First-principles data

crystal & case & functional & remark & spin-up minus spin-down electron count in the atom's Voronoi cell [electrons] & l = 0 projected spin population in the atom's PAW sphere [electrons] & p-projected spin magnetization within the atom's PAW sphere [electrons] & integrated d spin density inside the atomic PAW sphere [electrons] \\
\hline
Si (silicon) & B–Ga complex (B$_{\mathrm{Si}}$–Ga$_{\mathrm{Si}}$), charge -1, spin 1/2, about C3v symmetry, nucleus: Si with 1 B at 2.05 Å and 3 Si at 2.39 to 2.40 Å, 2.05 Å from the atom with the most spin, mean of 3 alike & DFT-HSE06 & probably depends on the cell's size & 0.014 & -0.001 & 0.001 & 0.005 \\